First-principles data

According to DFT (LDA), layered hexagonal (held flat) ZnO with Ca on 8.33% of the cation sites (clamped to the wurtzite phase's (0001) plane at 0% biaxial strain, one quasi-random Zn44Ca4O48 cell) (remark: not checked against measurements) has a lattice constant a of 3.231 Å and a lattice constant c of 4.844 Å.